{"compound": "PdCu₂", "space_group": "I4/mmm", "method": "r²SCAN", "CIELAB lightness L*": 83, "a*": 0.00, "CIELAB b*": 5, "chroma in the CIE L*a*b* colour space": 5}
{"compound": "BaNiIn₄", "space_group": "Pmma", "method": "r²SCAN", "CIELAB lightness L*": 82, "a*": 1, "CIELAB b*": 2, "chroma in the CIE L*a*b* colour space": 2}
{"compound": "Ti₃Cu₂", "space_group": "I4/mmm", "method": "r²SCAN", "CIELAB lightness L*": 79, "a*": 4, "CIELAB b*": 1, "chroma in the CIE L*a*b* colour space": 4}
{"compound": "RbK₂(CO₃)₂", "space_group": "R-3m", "method": "r²SCAN", "CIELAB lightness L*": 22, "a*": 14, "CIELAB b*": 7, "chroma in the CIE L*a*b* colour space": 15}
{"compound": "Zr₃Zn₅", "space_group": "Cmmm", "method": "r²SCAN", "CIELAB lightness L*": 77, "a*": -1, "CIELAB b*": -1, "chroma in the CIE L*a*b* colour space": 1}
{"compound": "Y₂Ga₃Al₂", "space_group": "Cmcm", "method": "r²SCAN", "CIELAB lightness L*": 82, "a*": -1, "CIELAB b*": 0.00, "chroma in the CIE L*a*b* colour space": 1}
{"compound": "K", "space_group": "Fm-3m", "method": "r²SCAN", "CIELAB lightness L*": 97, "a*": -1, "CIELAB b*": 4, "chroma in the CIE L*a*b* colour space": 4}
{"compound": "Pd3Cu5", "space_group": "Cmmm", "method": "r²SCAN", "CIELAB lightness L*": 82, "a*": 1, "CIELAB b*": 6, "chroma in the CIE L*a*b* colour space": 6}
{"compound": "Zr₄Rh₃Cu", "space_group": "Pmmm", "method": "r²SCAN", "CIELAB lightness L*": 76, "a*": 7, "CIELAB b*": 20, "chroma in the CIE L*a*b* colour space": 21}
{"compound": "MoPd₁₂Zn₃", "space_group": "P4/mmm", "method": "r²SCAN", "CIELAB lightness L*": 82, "a*": 3, "CIELAB b*": -1, "chroma in the CIE L*a*b* colour space": 3}
{"compound": "Ti₂FeCoPt₂Al₂", "space_group": "P-4m2", "method": "r²SCAN", "CIELAB lightness L*": 75, "a*": -2, "CIELAB b*": -3, "chroma in the CIE L*a*b* colour space": 4}
{"compound": "PdPt2Ag", "space_group": "R-3m", "method": "r²SCAN", "CIELAB lightness L*": 85, "a*": 1, "CIELAB b*": 4, "chroma in the CIE L*a*b* colour space": 4}